DFT results

crystal & theory & remark & result \\
\hline
Cmc21 MoP2(021) on P42/m La2Pd2O5(111) & r2SCAN+rVV10 & this method failed a lab check: work of separation & work of separation 1.98 J m⁻² \\
Pd(111) grown on Y$_2$SiO$_5$(11-1) & r2SCAN+rVV10 & this method failed a lab check: work of separation & work of separation 1.20 J m⁻² \\
I4/mmm HfH2(101) on P63/mmc Zn(0001) & r2SCAN+rVV10 & - & work of separation 1.48 J m⁻²; smallest cross-interface atomic separation 1.99 Å; contact potential V$_c$ -0.43 eV \\
BaMg$_2$P$_2$(0001) grown on BaMg$_2$Bi$_2$(0001) & r2SCAN+rVV10 & - & work of separation 0.84 J m⁻²; smallest cross-interface atomic separation 2.73 Å; potential step due to the interface dipole -0.66 eV \\
Mg$_3$Sb$_2$(0001) grown on ScN(100) & r2SCAN+rVV10 & - & work of separation 0.95 J m⁻²; smallest cross-interface atomic separation 2.12 Å; potential step due to the interface dipole -0.01 eV \\
hexagonal C(0001) grown on TiAl$_3$(112) & r2SCAN+rVV10 & - & work of separation 0.36 J m⁻²; smallest cross-interface atomic separation 3.58 Å; contact potential V$_c$ 0.06 eV \\
Y$_2$SiO$_5$(10-1) grown on Pb$_3$O$_4$(110) & r2SCAN+rVV10 & - & work of separation 0.66 J m⁻²; smallest cross-interface atomic separation 2.30 Å; potential step due to the interface dipole 1.19 eV \\
NbAs$_2$(20-1) grown on CuAlSe$_2$(101) & r2SCAN+rVV10 & this method failed a lab check: work of separation & work of separation 0.90 J m⁻² \\
Rh(111) on LaScO3(100) (orthorhombic perovskite structure) & r2SCAN+rVV10 & this method failed a lab check: a work of adhesion's change between two substrates & work of separation 1.61 J m⁻²; adhesion energy W$_{ad}$ (capped at twice the metal's surface energy) 1.61 J m⁻²; Young–Dupré contact angle 113 degrees \\
Gd$_2$O$_3$(110) grown on trigonal Si$_3$N$_4$(10-10) & r2SCAN+rVV10 & - & work of separation 2.61 J m⁻²; smallest cross-interface atomic separation 1.61 Å; potential step due to the interface dipole -2.59 eV \\
F4̄3m InP(110) covered by R3̄m RbLaS₂(101̄4) & r2SCAN+rVV10 & - & work of separation 0.61 J m⁻²; smallest cross-interface atomic separation 2.62 Å; potential step due to the interface dipole -1.63 eV \\
interface between Cu$_3$Au(111) and RuO$_2$(110) & r2SCAN+rVV10 & - & work of separation 1.71 J m⁻²; adhesion energy W$_{ad}$ (capped at twice the metal's surface energy) 1.71 J m⁻²; Young–Dupré contact angle 87 degrees; interlayer distance at the interface 1.40 Å \\